Task: estimate the r²SCAN result for FeCoCuGe₂ (No. 51).
Answer: log-log slope of magnetic moment versus volume 2.24 and bulk modulus (K) 130 GPa

Task: estimate the r²SCAN result for La₂Ir₄AlGe₃ (No. 115).
Answer: ħω_p 3.77 eV, rms Fermi velocity ⟨v_F²⟩^(1/2) 3.97 ×10⁵ m/s, ρ_0 × λ 15.0 ×10⁻¹⁶ Ω m², minimum plasma energy ħω_p 2.71 eV, plasma frequency along the direction where it is highest 4.20 eV and resistivity–mean free path product along the best axis 12.4 ×10⁻¹⁶ Ω m²

Q: What does r2SCAN+rVV10 give for CsAg₂I₂Br (No. 11)?
A: The V_zz at the Cs nucleus is 3.65 ×10²¹ V/m², the η of the EFG at Cs is 0.73, the size of the Cs NMR quadrupolar coupling C_Q is 0.302 MHz, the highest ν_NQR(Cs) is 0.061 MHz, the V_zz at the Ag nucleus is 3.32 ×10²¹ V/m² and the η of the EFG at Ag is 0.71.

Q: What does r2SCAN+rVV10 give for Pu₂NI₃ (No. 12)?
A: The magnetisation μ_0M is 0.62 T.

Q: What does r2SCAN+rVV10 give for C₆H₇AgN₂O₂S (No. 14)?
A: The average volume of silver atoms by Bader partitioning is 21.4 Å^3, the average volume of carbon atoms by Bader partitioning is 9.8 Å^3, the average volume of oxygen atoms by Bader partitioning is 17.9 Å^3, the average volume of nitrogen atoms by Bader partitioning is 12.8 Å^3, the average volume of hydrogen atoms by Bader partitioning is 6.0 Å^3 and the average volume of sulfur atoms by Bader partitioning is 5.5 Å^3.

Task: estimate the r²SCAN result for Ba₂ZrRuO₆ (No. 225).
Answer: Ru–O nearest-neighbor distance 2.00 Å, Zr–O nearest-neighbor distance 2.09 Å and Ba–O nearest-neighbor distance 2.90 Å

Task: estimate the HSE06 result for C₄H₆DyFO₆ (No. 12) (remark: 4f levels left out).
Answer: calculated band gap 6.60 eV

Task: estimate the r2SCAN+rVV10 result for Cs₄Rb₃AgCl₈ (No. 12).
Answer: volume per atom 35.8 Å³ per atom

Q: What does r2SCAN+rVV10 shifted to the HSE06 gap give for BaGe₃Se₄ (No. 6)?
A: The refractive index at 589 nm in a direction 17° from the a axis is 3.34, the n (λ = 589 nm, E at 18° to c) is 3.64 and the index of refraction for b-polarized light (589 nm) is 4.27.

Q: What does r²SCAN give for CaInNbO₅ (No. 15)?
A: The Nb–O nearest-neighbor distance is 1.97 Å, the In–O nearest-neighbor distance is 2.03 Å and the Ca–O nearest-neighbor distance is 2.30 Å.

Q: What does r²SCAN give for PdCuZnAl (No. 99)?
A: The elastic constant C11 is 170 GPa, the elastic constant C12 is 137 GPa, the elastic constant C13 is 136 GPa, the elastic constant C33 is 176 GPa, the elastic constant C44 is 93.4 GPa and the elastic constant C66 is 95.7 GPa.

Q: What does r2SCAN+rVV10 give for Rb₂Ag₃PaBr₁₂ (No. 166)?
A: The Ag–Br nearest-neighbor distance is 2.60 Å, the Pa–Br nearest-neighbor distance is 2.71 Å and the Rb–Br nearest-neighbor distance is 3.54 Å.

Task: estimate the HSE06 result for Rb₂Fe₂US₄ (No. 12).
Answer: calculated band gap 0.00 eV

Q: What does r²SCAN give for Y₂VO₄(AsO₄) (No. 119)?
A: The in-plane (ab) electron effective mass is 2.3 m₀ and the electron effective mass along c is 3.0 m₀.

Q: What does r²SCAN give for Nb₅Mo₄Zn (No. 123)?
A: The DOS(E_F) is 0.53 per eV per atom.

Q: What does r2SCAN+U give for Mn₂CrO₄ (No. 15)?
A: The enthalpy of formation is -2.19 eV per atom.